DFT results

formula	symmetry	case	theory	remark	result	measured
Au5AgGa	P4/mmm	Al substituting for Ga, 1 in 4	HSE12	-	mean density of states in a window of roughly ±0.4 eV centred on E_F 0.228 states/eV per atom	-
Cu1 Ni2 Ti1	No. 123	point defect Ni_Cu^0, pure-element reservoirs, 32-atom supercell	TM	doubtful: it includes the strain energy of another functional's geometry	formation energy -0.07 eV	-
Ag5 Au6 Sn1	No. 12	(010)-oriented surface, 8.7 Å thick film	SevenNet-l3i5 (machine-learned potential)	-	specific surface energy 0.80 J m-2	-
Ag1 Al6 Cu1	No. 225	point defect Cu_Al^0, 32-atom simulation cell	LDA	doubtful	mean density of states in a window of roughly ±0.4 eV centred on E_F 0.361 states/eV per atom	-
Sc2S3	R-3	-	DSH	-	calculated widest band gap in the vicinity of the Fermi level 2.879 eV; calculated HOMO-LUMO energy gap ΔE_HL 2.879 eV	Sc2S3 (Fddd): band gap = 2.78 eV
CaZn2GaAl	Imm2	(100) surface, 6.1 Å film	MACE-MPA-0 (machine-learned potential)	-	specific surface energy 0.89 J m-2	-
Al2 Fe1 Mn1	No. 119	(100)-oriented surface, 5.4 Å thick film	r²SCAN	-	calculated E_gap 0.00 eV	-
S1 Se3 Sn1 Ti1	-	point defect V_Se^0 (site 5 of 6) in a sheet, 36-atom simulation cell	PBEsol	-	mean density of states in a window of roughly ±0.4 eV centred on E_F 0.235 states/eV per atom	-
Br2 I1 Zr1	No. 38	point defect V_Br^0 (site 1 of 3), pure-element reservoirs, 32-atom supercell	PET-MAD-S 1.6 (machine-learned potential)	doubtful: it includes the strain energy of another functional's geometry	formation energy 3.72 eV	-
Au1 Ba2 Mg1	No. 160	point defect Zn_Mg, on 1 of 7 sublattice sites	GAM	-	ΔE_sub -0.36 eV	-
Al5 Co1 Cr1	No. 123	point defect Cr_Co^0, pure-element reservoirs, 28-atom supercell	r²SCAN	-	formation energy 2.24 eV	-
Cu2 Pt2 Y1	No. 139	-	HSE06	-	mean density of states in a window of roughly ±0.4 eV centred on E_F 0.234 states/eV per atom	-